PBE+D3(BJ) gives a Sb-on-S substitution (site 1 of 3) in trigonal MoTiS3Te [#156] (16.7% Sb doping) a lattice constant a of 3.261 Å, a lattice constant c of 12.92 Å, a mean distance from the doped site to its 3 nearest neighbours of 2.860 Å and a change in volume per atom of 3.182 %. LDA gives Sb substituting for Ge in a sheet of GeS (25% Sb) (remark: doubtful) a work function of 3.9 eV. PBEsol gives cubic CsRbNaScF6 [#216] a volume of 16 Å³ per atom. WC gives the (100) surface of Ba2CdAs2 [Cmc21] (6.8 Å film) a theoretical smallest direct gap of 0.741 eV. PBEsol predicts that wurtzite SiGe(10-10) surface [#186] (10.1 Å film with H-terminated surfaces) has an electron affinity of 3.6 eV. PW91 predicts that monoclinic CuAl5(001) surface [#10] (20.0 Å thick layer) (remark: doubtful: it includes the strain energy of another functional's geometry) has a surface energy of 0.8 J/m². r2SCAN predicts that tetragonal IrNiCuAl3(110) surface [#99] (8.4 Å thick layer) has a theoretical band gap of 0.0 eV. MACE-MPA-0 (machine-learned potential) gives hexagonal RbPb2AsBr2(11-20) surface [#187] (4.3 Å thick layer) a surface energy of 0.2 J/m². rVV10 gives a two-dimensional (2D) nanosheet of monoclinic Hf3S5Se [#8] (1-layer-thick film) an electron affinity of 5.2 eV. PBE gives Ga3Al3As5Sb [P3m1] an energy of formation of -0.3 eV per atom. PBEsol gives rhombohedral Y2CO(10-10) surface [#166] (6.0 Å thick layer) a surface energy of 2.2 J/m². vdW-DF gives monoclinic CoCuTe4(001) surface [#14] (6.3 Å thick layer) a theoretical band gap of 0.0 eV. PBE predicts that Cs2LiSbIBr5 [Cm] has a volume of 40 Å³ per atom. PBEsol gives a neutral Zr vacancy in tetragonal ZrHfO4 [#119] (30-atom supercell, referenced to the pure elements) a defect formation energy of 18.0 eV. PBE gives cubic Cr6Cu2CN [#225] an energy of formation of 0.1 eV per atom. PBE+D3(BJ) predicts that a sheet of HfSSe [P3m1] (1 layer) has a cleavage energy of 0.4 J/m².